DFT results

Ge3P4 (P31c, No. 159) was studied in DFT (r2SCAN), where its volume equals 22.0 Å³/atom.
Within DFT (LDA), SiGeC2 (P-6m2, No. 187) (biaxially strained by -2.25% in the (10-10) plane) is found to have a volume of 13.7 Å³/atom.
Sn3Si5 (C2/c, No. 15) was studied in DFT (LDA), where its volume equals 24.1 Å³/atom.
Within DFT (r2SCAN), MgIn3 (Pm-3m, No. 221) is found to have a volume of 24.3 Å³/atom.